First-principles data

Within DFT (r2SCAN), the (10-11) facet of Mo6Ni7 (R-3m) is found to have a WF of 4.57 eV.
Within DFT (r2SCAN), the (1 0 0) facet of CsCl-type IrGa is found to have a WF of 4.41 eV.
Within DFT (r2SCAN), the (1 0 1) facet of Ti2Sn3 (Cmce) is found to have a WF of 4.31 eV.
The (1 0 1) facet of Sc4Te4Se (C2/m) was studied in DFT (r2SCAN), where its WF equals 3.90 eV.
The (1 1 1) facet of Sr2PdSn6 (Cmce) was studied in DFT (PBEsol), where its WF equals 3.68 eV.
The (10-12) surface of Hf2TlC (P63/mmc) was studied in DFT (r2SCAN), where its WF equals 3.53 eV.
The (1 0 0) facet of CrFe4 (Fmmm) was studied in DFT (r2SCAN), where its WF equals 3.97 eV.
Within DFT (r2SCAN), the (0 0 1) facet of HfCu2 (I4/mmm) is found to have a WF of 4.82 eV.
The (1 5 0) facet of ScSi3 (Cmcm) was studied in DFT (r2SCAN), where its WF equals 4.26 eV.
Within DFT (r2SCAN), the (1 1 1) facet of Sc5Si6 (Cmmm) is found to have a WF of 4.12 eV.
The (311) surface of Zr3GeSi (Cmmm) was studied in DFT (r2SCAN), where its WF equals 3.69 eV.
The (3 1 0) facet of Zr3Al2N (P4_132) was studied in DFT (r2SCAN), where its WF equals 3.77 eV.